When Ca₂Ga₂S₅ (P3̄m1, No. 164) is calculated with PET-OMAD-S+D3(BJ) (machine-learned potential), the E_f is -1.43 eV/atom.

We ran r2SCAN on ordered Cs₀.₅Rb₀.₅CdAs (P4mm, No. 99) and found that its E_f is -0.54 eV/atom.

When InAlS₃ (C2/m, No. 12) is calculated with rVV10, the E_f is -0.87 eV/atom.

When Ta₃TiV₂C₆ (P4mm, No. 99) is calculated with PET-OMat-S (machine-learned potential), the E_f is -0.61 eV/atom.

When Pt₅Cu (Cmmm, No. 65) is calculated with r²SCAN+SOC (remark: doubtful: it includes the strain energy of another functional's geometry), the E_f is -0.08 eV/atom.

We ran LDA on Ca5As8 (C2/m) and found that its E_f is -0.87 eV/atom.

When ScZrCuZn (P4mm, No. 99) is calculated with TM (remark: doubtful: it includes the strain energy of another functional's geometry), the E_f is -0.21 eV/atom.

We ran LDA on ordered Cd₀.₇₅Hg₀.₂₅Se (R3m, No. 160) and found that its E_f is -0.45 eV/atom.

We ran HSE06 on Cu₃PS₄ (P4̄3m, No. 215) and found that its E_f is -0.36 eV/atom.

We ran PET-OMAD-S (machine-learned potential) on SrSn5 (P6/mmm) and found that its E_f is -0.31 eV/atom.

We ran BLYP+D3(BJ)+SOC on AgCdIrH₆ (F4̄3m, No. 216) and found that its E_f is 0.12 eV/atom.

We ran PBEsol on YSc₂AlN₄ (Pmmm, No. 47) and found that its E_f is -1.70 eV/atom.